Compound, Space group, Case, Functional, Remark, Result
PdMg2O4, "Cmmm, no. 65", "iridium dopant on a palladium site, sublattice concentration 1/4", OFR2, doubtful: it includes the strain energy of another functional's geometry, substitutional energy 0.20 eV
Cu10ZrSc, "Pmmm, no. 47", "neutral interstitial boron atom, 24-atom supercell, elemental reference states", optPBE-vdW, doubtful: it includes the strain energy of another functional's geometry, formation energy E_f 0.50 eV
InCu3Ag(001), "P-1, no. 2", 18.2 Å slab, N12, -, electron work function 4.00 eV
cubic perovskite NbBaO3, "Pm-3m, no. 221", "chlorine dopant on an oxygen site, sublattice concentration 1/24", r2SCAN, doubtful, "near-Fermi-level density of states (DOS, window half-width ≈ 0.4 eV) 0.291 states/eV per atom"
Na3TeH, "P6_3/mmc, no. 194", "arsenic dopant on a tellurium site, sublattice concentration 1/6", mBJ, -, total spin moment per cell 1 μB; largest single-site spin moment (m_max) 0.376 μB
SnIn3Cu8, "Cm, no. 8", "neutral indium vacancy (next to 12 Cu and 4 In), 36-atom supercell, elemental reference states", HSE06, doubtful: it includes the strain energy of another functional's geometry, formation energy E_f 0.86 eV
RhMgSb(110), "F-43m, no. 216", 13.1 Å slab, PET-OMat-S (machine-learned potential), -, specific surface energy 0.88 J m⁻²
Nb2PdS4Se2, "C2/m, no. 12", -, HSE06+D3(BJ), -, "near-Fermi-level density of states (DOS, window half-width ≈ 0.4 eV) 0.117 states/eV per atom"
ZnMgSSe(11-20), "R3m, no. 160", 8.0 Å slab, vdW-DF-cx, -, calculated smallest valence-to-conduction band gap at the same k-point 2.812 eV
Mg6Bi2N, Fm-3m, "(111) surface, 20.8 Å film", HSE06, -, electron work function 3.46 eV
La2AgZn4Ge3, C222, "In substituting for Ge (4-fold site), 1 in 9", MACE-MPA-0 (machine-learned potential), -, substitutional energy -0.02 eV
Fe2YGe2, "I4/mmm, no. 139", "arsenic dopant on a germanium site, x_As = 10%", HISS, "doubtful: the cells may be in different spin or electronic states, so their differences needn't come from the stated change", "near-Fermi-level density of states (DOS, window half-width ≈ 0.4 eV) 0.216 states/eV per atom; spin polarization P close to the Fermi level 23.81 %; total spin moment per cell 16.82 μB; largest single-site spin moment (m_max) 2.533 μB"
Bi2CaLi2Na2(11-20), "R-3m, no. 166", 7.4 Å slab, HSE06, -, specific surface energy 0.46 J m⁻²
YPo(001), "Fm-3m, no. 225", 12.5 Å slab, HSE06, -, electron work function 3.25 eV
Au3Ni2Ti3, "P-62m, no. 189", "platinum dopant on a gold site, sublattice concentration 1/9", SG4, doubtful: it includes the strain energy of another functional's geometry, substitutional energy -0.79 eV
CoRhMg2Sb2, "C2/c, no. 15", "lead dopant on an antimony site, sublattice concentration 1/8", HSE06, -, "near-Fermi-level density of states (DOS, window half-width ≈ 0.4 eV) 0.279 states/eV per atom; spin polarization P close to the Fermi level 25.26 %; total spin moment per cell 6.97 μB; largest single-site spin moment (m_max) 1.796 μB"